CsBiO2 in P4mm; DFT-LDA (remark: doubtful); hole effective mass mh* harmonically averaged over directions 1.233 mₑ
GeSi7C8 in R3m, +1.6% (0001) biaxial strain, out-of-plane dimension fixed; DFT (r2SCAN); hole effective mass mh* harmonically averaged over directions 0.618 mₑ; energy relative to the unstrained structure 9.987 meV per atom; mean in-plane normal stress in the tension-positive convention 9.164 GPa
Ge2SeTe, sheet, -1% uniaxial strain in its plane, at right angles to a shortest lattice vector; LDA+SOC; hole effective mass mh* harmonically averaged over directions 0.216 mₑ
chalcopyrite cadmium silicon arsenide in I-42d; DFT (PBEsol); hole effective mass mh* harmonically averaged over directions 0.102 mₑ
MgGeO2 in P4mm; rev-vdW-DF2 (remark: doubtful); hole effective mass mh* harmonically averaged over directions 1.865 mₑ
GeSiO4 in P2; AM05 (remark: doubtful); hole effective mass mh* harmonically averaged over directions 4.870 mₑ
tungsten sulfoselenide, 2D form, uniaxial strain of +2.25% parallel to the shortest primitive vector, no Poisson relaxation; DFT (PBE); hole effective mass mh* harmonically averaged over directions 0.594 mₑ; energy relative to the unstrained structure 5.868 meV per atom; 2D uniaxial stress σ (positive in tension) 2.748 N/m
rock-salt strontium sulphide in Fm-3m, ε_[001] = +3%, uniaxial; PBEsol+D3(BJ); hole effective mass mh* harmonically averaged over directions 0.494 mₑ; energy relative to the unstrained structure 8.745 meV per atom; stress along the uniaxial loading direction (positive for tension) 3.428 GPa
Hf2SnO6 in P-3m1; DFT (PBEsol); hole effective mass mh* harmonically averaged over directions 0.975 mₑ
aluminium niobate in Imm2; DFT (PBE) (remark: doubtful); hole effective mass mh* harmonically averaged over directions 1.691 mₑ
hexagonal La2O3 in P-3m1; DFT (PBE) (remark: doubtful); hole effective mass mh* harmonically averaged over directions 1.872 mₑ
SnSi4C5 in R3m; DFT (PBE); hole effective mass mh* harmonically averaged over directions 0.606 mₑ; GH 150.4 GPa; Hill Young's modulus EH 356.2 GPa; C11 405.1 GPa; C12 93.99 GPa
magnesium tin nitride in I-42d; DFT (PBEsol); hole effective mass mh* harmonically averaged over directions 0.333 mₑ
GeSi2O6 in C2, ε_[001] = -1%, uniaxial; DFT (PBE) (remark: doubtful); hole effective mass mh* harmonically averaged over directions 3.109 mₑ
SnPtS4 in P-3m1, +2.25% (0001) biaxial strain, out-of-plane dimension fixed; PBE+D3(BJ); hole effective mass mh* harmonically averaged over directions 1.431 mₑ; energy relative to the unstrained structure 12.24 meV per atom; mean in-plane normal stress in the tension-positive convention 4.359 GPa
PbCaHfSnO6 in F-43m; LAK (remark: doubtful); hole effective mass mh* harmonically averaged over directions 1.436 mₑ
Pb2HfSnO6 in I4mm, external pressure of 6 GPa; DFT (PBEsol); hole effective mass mh* harmonically averaged over directions 0.602 mₑ
MgZnSeTe in Pmm2, +1.5% (001) biaxial strain; WC; hole effective mass mh* harmonically averaged over directions 0.319 mₑ; energy relative to the unstrained structure 1.883 meV per atom; mean in-plane normal stress in the tension-positive convention 0.687 GPa
Bi2BrICl4, 2D form; RPBE; hole effective mass mh* harmonically averaged over directions 2.891 mₑ
YLuSi2O7 in C2; DFT-LDA; hole effective mass mh* harmonically averaged over directions 2.507 mₑ
Pb3Ti2SnO9 in P4/mmm, external pressure of 3 GPa; DFT (r2SCAN) (remark: doubtful); hole effective mass mh* harmonically averaged over directions 0.499 mₑ
CdSiCS in P3m1; DFT-LDA; hole effective mass mh* harmonically averaged over directions 0.422 mₑ
PZT 50/50 in Amm2; mBJ; hole effective mass mh* harmonically averaged over directions 0.679 mₑ
BiGaO3 in P6_3/mmc; DFT (PBE); hole effective mass mh* harmonically averaged over directions 1.314 mₑ; GH 44.29 GPa; Hill Young's modulus EH 120.3 GPa; C11 170.0 GPa; C12 109.7 GPa